Calculated properties

LC-ωPBE-D3(BJ)/SMD//B3LYP-D4 run on aqueous cleavage of the Si-N bond of Si(SiH3)2(NH2)-NHSiH3 (a cluster model of silicon-rich nitride) by HF with H3O⁺, 3 more waters included explicitly, 1 mol dm⁻³ etchant with its components already associated, proceeds associatively (remark: this method missed its lab check) finished: Gibbs free energy of association of the separated reactants into the reactant complex at 25 °C = -25.3 kJ/mol, free energy of activation from the separated reactants to the first transition state at 25 °C (Si–F bond formation with 2 hydrogen transfers) = -14.5 kJ/mol, G_rel of the 1st intermediate (adduct, T = 25 °C, referenced to separated reactants) = -44.0 kJ/mol, Gibbs free energy of the second transition state (H transfer) relative to the separated reactants at 25 °C = -42.6 kJ/mol, relative Gibbs energy of the adduct INT2 (25 °C, separated reactants as zero) = -56.9 kJ/mol, relative Gibbs energy of the post-reaction complex (25 °C, separated reactants as zero) = -91.8 kJ/mol
ωB97M-V/C-PCM//B3LYP-D4 run on OH⁻-induced splitting of GeH2(SiH3)-SiH3 (SiGe model cluster) at its Ge–Si bond under aqueous conditions, 6 additional explicit water molecules, 1 M etchant, direct pathway without adduct formation (remark: this method missed its lab check) finished: Gibbs free energy of association of the separated reactants into the reactant complex at 25 °C = 37.5 kJ/mol, G(intermediate) − G(separated reactants) at 25 °C (bond broken, new group on the center) = 107.9 kJ/mol, Gibbs free energy of the second transition state (H transfer) relative to the separated reactants at 25 °C = 121.3 kJ/mol, relative Gibbs energy of the post-reaction complex (25 °C, separated reactants as zero) = 23.6 kJ/mol
ωB97M-V/C-PCM//B3LYP-D4 run on the aqueous cleavage of the In-As bond of In(OH)2(H2O)-AsH2 (a cluster model of InAs) by acid hydrolysis with H3O⁺, 6 further explicit waters, etchant at 1 mol/L, hydrolysis (remark: this method missed its lab check; includes the metal's uptake of water; the metal may hold too few waters) finished: Gibbs free energy of association of the separated reactants into the reactant complex at 25 °C = -68.3 kJ/mol, Gibbs free energy of TS1 relative to the separated reactants (3 H transfers) at 25 °C = 41.5 kJ/mol, free-energy change at 25 °C from the separated reactants to the intermediate with the bond unbroken and no new group besides water on the metal = -21.2 kJ/mol, relative Gibbs energy of the post-reaction complex (25 °C, separated reactants as zero) = -18.2 kJ/mol
r²SCAN-D4/SMD//B3LYP-D4 run on aqueous cleavage of the Si-O bond of Si((CH2)3NH2)(OH)2-OSiH3 (a cluster model of a low-k film or a silane's monolayer) by water (helped by H3PO4), extra explicit waters: 3, etchant: 1 M, mechanism: associative (remark: this method missed its lab check) finished: Gibbs free energy of association of the separated reactants into the reactant complex at 25 °C = -29.8 kJ/mol, ΔGIM relative to the sum of the isolated reactants (adduct intermediate, T = 25 °C) = 28.3 kJ/mol, Gibbs free energy of TS2 (Si–O bond cleavage with H transfer) relative to the separated reactants at 25 °C = 34.2 kJ/mol, relative Gibbs energy of the post-reaction complex (25 °C, separated reactants as zero) = -21.5 kJ/mol
LC-ωPBE-D3(BJ)/SMD//B3LYP-D4 run on the aqueous cleavage of the Si-O bond of Si(OH)3-OSiH3 (a cluster model of SiO2) by H3PO4, no further explicit waters, etchant at 1 mol/L, associative path (remark: this method missed its lab check) finished: Gibbs free energy of association of the separated reactants into the reactant complex at 25 °C = 13.0 kJ/mol, relative Gibbs energy of TS1 (Si-O bond forming and H transfer, 25 °C, separated reactants taken as zero) = 74.5 kJ/mol, ΔGIM relative to the sum of the isolated reactants (adduct intermediate, T = 25 °C) = 57.6 kJ/mol, relative Gibbs energy of the post-reaction complex (25 °C, separated reactants as zero) = 23.9 kJ/mol
PBE0-D3(BJ)/SMD//B3LYP-D4 run on oxidation of the Si–H bond in the silicon cluster model Si(SiH3)3–H by HO2⁻ in aqueous solution, microsolvated by 2 additional H2O, c(etchant) = 1 mol/L, oxidation in multiple steps (remark: this method missed its lab check) finished: Gibbs free energy of association of the separated reactants into the reactant complex at 25 °C = 34.9 kJ/mol, first transition-state free energy referenced to the reactants at infinite separation (silicon–oxygen bond formation, 25 °C) = 40.7 kJ/mol, ΔGIM relative to the sum of the isolated reactants (adduct intermediate, T = 25 °C) = 34.8 kJ/mol, ΔG‡ of TS2 for H transfer with O–H formation, Si–H cleavage and O–O cleavage at 25 °C, measured from the separated reactants = 81.4 kJ/mol, relative Gibbs energy of the post-reaction complex (25 °C, separated reactants as zero) = -401.1 kJ/mol
ωB97M-V/C-PCM//B3LYP-D4 run on OH⁻-induced splitting of Si(OH)3-OSi(OSiH3)3 (SiO2 model cluster) at its Si–O bond under aqueous conditions, extra explicit waters: 3, etchant: 1 M, mechanism: associative (remark: this method missed its lab check) finished: Gibbs free energy of association of the separated reactants into the reactant complex at 25 °C = -15.7 kJ/mol, relative Gibbs energy of TS1 (Si-O bond forming and H transfer, 25 °C, separated reactants taken as zero) = 24.4 kJ/mol, ΔGIM relative to the sum of the isolated reactants (adduct intermediate, T = 25 °C) = -3.1 kJ/mol, Gibbs energy at 25 °C of the second transition state, where the silicon–oxygen bond breaks, referenced to infinitely separated reactants = 15.4 kJ/mol, relative Gibbs energy of the post-reaction complex (25 °C, separated reactants as zero) = -19.9 kJ/mol
LC-ωPBE-D3(BJ)/SMD//B3LYP-D4 run on the aqueous cleavage of the Si-O bond of SiF2-O in the ring SiF2O(SiH2O)3 (a cluster model of SiO2) by H3PO4, 3 further explicit waters, etchant at 1 mol/L, associative path (remark: this method missed its lab check) finished: Gibbs free energy of association of the separated reactants into the reactant complex at 25 °C = 16.6 kJ/mol, first transition-state free energy referenced to the reactants at infinite separation (silicon–oxygen bond formation, 25 °C) = 20.8 kJ/mol, G_rel of the 1st intermediate (adduct, T = 25 °C, referenced to separated reactants) = 14.0 kJ/mol, relative Gibbs energy of the adduct INT2 (25 °C, separated reactants as zero) = 48.4 kJ/mol, ΔG(separated reactants → Si-O cleavage TS3) at 25 °C = 58.3 kJ/mol, relative Gibbs energy of the post-reaction complex (25 °C, separated reactants as zero) = 32.7 kJ/mol
r²SCAN-D4/SMD//B3LYP-D4 run on aqueous Ga(OH)F(H2O)-NHGa(OH)2(H2O) + HF + H3O⁺ reaction (Ga–N cleavage, GaN cluster model), 3 additional explicit water molecules, 1 M preassociated etchant, incoming ligand binds to the metal first (remark: this method missed its lab check; includes the metal's uptake of water; the metal may hold too few waters; forms with a further bridge, which can be much lower, were left out) finished: Gibbs free energy of association of the separated reactants into the reactant complex at 25 °C = -43.4 kJ/mol, relative free energy of the pre-cleavage intermediate carrying a new non-aqua ligand on the metal (25 °C, sum of isolated reactants set to zero) = -58.6 kJ/mol, Gibbs free energy of TS2 (Ga–N bond cleavage with H transfer) relative to the separated reactants at 25 °C = 15.3 kJ/mol, relative Gibbs energy of the post-reaction complex (25 °C, separated reactants as zero) = -93.8 kJ/mol
DLPNO-CCSD(T)/CBS//B3LYP-D4 plus ωB97M-V/SMD solvation run on aqueous-phase H2O2 oxidation of the SiF3-SiH2SiH3 cluster model of Si at its Si-Si bond, microsolvated by 3 additional H2O, c(etchant) = 1 mol/L, oxidation in multiple steps (remark: this method missed its lab check) finished: Gibbs free energy of association of the separated reactants into the reactant complex at 25 °C = 33.1 kJ/mol, first transition-state free energy referenced to the reactants at infinite separation (silicon–oxygen bond formation, 25 °C) = 39.8 kJ/mol, G_rel of the 1st intermediate (adduct, T = 25 °C, referenced to separated reactants) = 37.0 kJ/mol, relative Gibbs energy of the adduct INT2 (25 °C, separated reactants as zero) = 41.7 kJ/mol, Gibbs free energy of TS3 relative to separated reactants, Si-O formation with Si-Si and O-O cleavage and H transfer, at 25 °C = 61.0 kJ/mol, relative Gibbs energy of the post-reaction complex (25 °C, separated reactants as zero) = -506.1 kJ/mol
LC-ωPBE-D3(BJ)/SMD//B3LYP-D4 run on Ge–Ge bond scission by OH⁻ in water for the germanium model cluster Ge(GeH3)(OH)2–GeH3, extra explicit waters: 4, etchant: 1 M, mechanism: associative (remark: this method missed its lab check) finished: Gibbs free energy of association of the separated reactants into the reactant complex at 25 °C = 5.1 kJ/mol, relative Gibbs energy of TS1 (Ge-O bond forming and H transfer, 25 °C, separated reactants taken as zero) = 32.6 kJ/mol, G_rel of the 1st intermediate (adduct, T = 25 °C, referenced to separated reactants) = 32.5 kJ/mol, free energy of the second transition state (Ge–Ge bond breaking) with respect to the isolated reactants at 25 °C = 75.7 kJ/mol, free energy of intermediate 2, with the bond cleaved and a new group on the centre, relative to the isolated reactants at 25 °C = 64.3 kJ/mol, TS3 free energy referenced to the free reactants (H transfer, 25 °C) = 78.6 kJ/mol
ωB97M-V/SMD//B3LYP-D4 run on HF attack on an In(OH)2(H2O)-PH2 cluster representing InP with In–P bond rupture in aqueous medium, 1 supplementary explicit water, [etchant] 1 mol/L, the new group coordinating to the metal as the first step (remark: this method missed its lab check; includes the metal's uptake of water; the metal may hold too few waters) finished: Gibbs free energy of association of the separated reactants into the reactant complex at 25 °C = -14.0 kJ/mol, ΔG(TS1) vs. separated reactants (H transfer, 25 °C) = 66.2 kJ/mol, Gibbs free energy of Int-1 referenced to reactants at infinite separation, bond whole, no new group besides water on the metal, T = 25 °C = 29.9 kJ/mol, Gibbs free energy of TS2 (In–F bond formation) relative to the separated reactants at 25 °C = 57.7 kJ/mol, ΔG(IM2) relative to isolated reactants (bond unbroken, new metal-bound group other than H₂O, T = 25 °C) = 6.0 kJ/mol, ΔG(separated reactants → In-P cleavage TS3) at 25 °C = 7.6 kJ/mol
ωB97M-V/C-PCM//B3LYP-D4 run on oxidative attack of Br2 on the Si–Ge bond of the SiH2(GeH3)–GeH3 cluster model of SiGe in water, single-step oxidation in 1 M etchant, 3 extra water molecules treated explicitly (remark: this method missed its lab check) finished: Gibbs free energy of association of the separated reactants into the reactant complex at 25 °C = 63.5 kJ/mol, Gibbs energy of the transition state relative to the separated reactants (Si-O forms, Ge-Br forms, Si-Ge breaks, Br-Br breaks and H transfer, 25 °C) = 123.2 kJ/mol, relative Gibbs energy of the post-reaction complex (25 °C, separated reactants as zero) = -237.5 kJ/mol
ωB97M-V/SMD//B3LYP-D4 run on aqueous oxidation of the Si-Si bond of SiH2(OH)-SiH3 (a silicon cluster model) by peracetic acid with HF, nonconcerted oxidation, 3 additional explicit H₂O, 1 M preformed etchant complex (remark: this method missed its lab check) finished: Gibbs free energy of association of the separated reactants into the reactant complex at 25 °C = 25.8 kJ/mol, relative Gibbs energy of TS1 (Si-O bond forming and H transfer, 25 °C, separated reactants taken as zero) = 68.8 kJ/mol, ΔGIM relative to the sum of the isolated reactants (adduct intermediate, T = 25 °C) = 67.0 kJ/mol, G_rel of TS2 (Si–O formation, Si–Si and O–O scission, 3 × H transfer, 25 °C, zero at isolated reactants) = 85.7 kJ/mol, relative Gibbs energy of the post-reaction complex (25 °C, separated reactants as zero) = -522.0 kJ/mol
r²SCAN-D4/SMD//B3LYP-D4 run on the aqueous cleavage of the Hf-N bond of HfF3-NH2 (a cluster model of the oxidised surface of a nitride of Hf) by H2O2 (keeping its O-O bond), 3 further explicit waters, etchant at 1 mol/L, a path on which the metal first binds the new group (remark: this method missed its lab check; includes the metal's uptake of water; the metal may hold too few waters) finished: Gibbs free energy of association of the separated reactants into the reactant complex at 25 °C = -151.9 kJ/mol, first transition-state free energy referenced to the reactants at infinite separation (hafnium–oxygen bond formation, 25 °C) = -130.4 kJ/mol, ΔG of the first intermediate (bond unbroken, new non-aqua ligand on the metal) vs. separated reactants at 25 °C = -141.8 kJ/mol, Gibbs free energy of TS2 (3 H transfers) relative to the separated reactants at 25 °C = -136.8 kJ/mol, ΔG(IM2) relative to isolated reactants (bond unbroken, new metal-bound group other than H₂O, T = 25 °C) = -170.4 kJ/mol, free energy of the third transition state (Hf-N bond breaking with hydrogen transfer) with respect to the isolated reactants at 25 °C = -125.5 kJ/mol
ωB97M-V/C-PCM//B3LYP-D4 run on the aqueous cleavage of the Si-N bond of SiF3-NHSi(NH2)3 (a cluster model of silicon nitride) by water, 3 further explicit waters, in pure water, associative path (remark: this method missed its lab check) finished: Gibbs free energy of association of the separated reactants into the reactant complex at 25 °C = 17.9 kJ/mol, G_rel of the 1st intermediate (adduct, T = 25 °C, referenced to separated reactants) = 15.8 kJ/mol, relative Gibbs energy of the adduct INT2 (25 °C, separated reactants as zero) = -32.6 kJ/mol, TS3 free energy referenced to the free reactants (H transfer, 25 °C) = 24.3 kJ/mol, relative free energy ΔG of the adduct INT3 at 25 °C with the separated reactants as reference = -12.7 kJ/mol, free energy of the fourth transition state (Si–N bond breaking with hydrogen transfer) with respect to the isolated reactants at 25 °C = 7.0 kJ/mol